Calculations on one Ne atom in amorphous Si-O-C network in which 9% of the atoms are C and none are H (model stoichiometry Si42C10O64) (deepest energy well in a single cell, centered 3.03 Å from the closest atom of the undisturbed matrix, with a closest contact of 3.04 Å between Ne and O) with r2SCAN+rVV10 (remark: not checked against measurements; the glass is a bond-switching model) yield a solution energy (from the free gas, negative if bound) of -0.15 eV and a zero-point correction to the solution energy of 0.01 eV.
Calculations on one H2O molecule in hydrogenated amorphous silicon carbide (SiC:H) with 42% H (modelled as Si40C44H60) (at one cell's lowest site, centred 2.94 Å from the nearest atom of the undisturbed glass, closest contact H to H 2.05 Å) with r2SCAN+rVV10 (remark: not checked against measurements; the glass is a bond-switching model) yield a solution energy (from the free gas, negative if bound) of -0.48 eV and a zero-point correction to the solution energy of 0.04 eV.
Calculations on the V_Rh–N complex in RhSi in Pnma (N with 3 Si and 1 Rh neighbors, including Rh vacancy formation, chemical potentials from gaseous N2 for N and the pure element for Rh) with RPBE on rescaled r2SCAN geometries (remark: not checked against measurements) yield a solution energy (without zero-point energy) of 3.11 eV and a solution energy (with zero-point energy from r2SCAN) of 3.14 eV.
Calculations on one NO molecule in a-SiCN:H with 39 at.% H (modeled as Si36N22C28H54) (deepest energy well in a single cell, centered 2.64 Å from the closest atom of the undisturbed matrix, with a closest contact of 2.39 Å between N and H) with rev-vdW-DF2 on r2SCAN+rVV10 geometries (remark: not checked against measurements; the glass is a bond-switching model; the search can miss sites where the gas takes an electron or reacts) yield a solution energy (from the free gas, negative if bound) of -0.31 eV.
Calculations on one He atom in standard-density a-SiO2 network prepared by the bond-switch technique (deepest energy well in a single cell, centered 3.07 Å from the closest atom of the undisturbed matrix, with a closest contact of 3.08 Å between He and O) with rev-vdW-DF2 on r2SCAN+rVV10 geometries (remark: not checked against measurements; the glass is a bond-switching model) yield a solution energy (from the free gas, negative if bound) of -0.05 eV.
With PBEsol on rescaled RPBE geometries, we obtain for the Cl–vacancy complex in Ni in Fm-3m (FM state, Cl 12-fold coordinated to Ni, vacancy formation energy included, Cl chemical potential from Cl2(g)) (remark: not checked against measurements) a solution energy (without zero-point energy) of 2.06 eV and a solution energy (with zero-point energy from RPBE) of 2.07 eV.
With HSE06 on r2SCAN geometries, we obtain for an extra Mo atom in fluorosilicate glass (SiOF) with 7% F (charge +3, Fermi level at mid-gap, mean over cells' lowest sites) (remark: not checked against measurements; the glass is a bond-switching model) a solution energy (against a free Mo atom) of 2.32 eV.
Calculations on an interstitial Cu atom (Cu_i) in Ti5Si3 in P6_3/mcm with PBEsol on r2SCAN geometries (remark: not checked against measurements) yield a solution energy (against bulk Cu) of 1.26 eV.
With RPBE on rescaled r2SCAN geometries, we obtain for the V_N–B complex in TiN in Fm-3m (6 Ti around B, vacancy creation plus B insertion, α-boron and elemental N reservoirs) (remark: not checked against measurements) a solution energy (without zero-point energy) of 1.95 eV.
With r²SCAN, we obtain for an extra Si atom in amorphous Ti42C17N41 (relaxed from the largest voids, mean over sites) (remark: not checked against measurements; a learned potential made the glass) a solution energy (against bulk Si) of 0.40 eV.
Calculations on an extra zinc atom in H-free silicon oxycarbide glass containing 9% C (charge q = +1, E_F − E_VBM = E_g/2, mean of the per-cell minimum-energy sites) with HSE06 on r2SCAN geometries (remark: not checked against measurements; the glass is a bond-switching model) yield a solution energy (against a free Zn atom) of 0.76 eV.
Calculations on one NO molecule in a-SiCN:H with 21 at.% H (modeled as Si46N32C26H28) (deepest energy well in a single cell, centered 2.27 Å from the closest atom of the undisturbed matrix, with a closest contact of 2.18 Å between N and H) with r2SCAN+rVV10 (remark: not checked against measurements; the glass is a bond-switching model; the search can miss sites where the gas takes an electron or reacts; for the intact gas, which may also react with the glass; the gas is partly an ion, which semilocal DFT favours; another electronic state may be lower) yield a solution energy (from the free gas, negative if bound) of -0.55 eV and a zero-point correction to the solution energy of 0.00 eV.
Calculations on Al on B's site in ZrB2 in P6/mmm (rich limits set by the pure elements or spontaneous vacancies, ignoring other compounds) with RPBE on r2SCAN geometries (remark: not checked against measurements; may not be converged with the cell's size) yield a solution energy (Zr-rich, Al from bulk Al) of 1.83 eV and a solution energy (B-rich, Al from bulk Al) of 3.32 eV.
Calculations on an extra Al atom in borophosphosilicate glass with three B and two P to 14 Si (charge 0, mean over cells' lowest sites) with r2SCAN+rVV10 on r2SCAN geometries (remark: not checked against measurements; the glass is a bond-switching model) yield a solution energy (against bulk Al) of -1.36 eV and a solution energy (against a free Al atom) of -5.09 eV.
Calculations on substitutional Au on the Cu site (Au_Cu) in CuAl2 in I4/mcm with PBEsol on r2SCAN geometries (remark: not checked against measurements) yield a solution energy (against bulk Au and bulk Cu) of -0.15 eV.
With DD-PBE0 on r2SCAN geometries, we obtain for interstitial Mg in amorphous AlN (charge q = +2, E_F − E_VBM = E_g/2, mean of the per-cell minimum-energy sites) (remark: not checked against measurements; a learned potential made the glass; the glass settled further in some cells) a solution energy (against a free Mg atom) of -1.83 eV.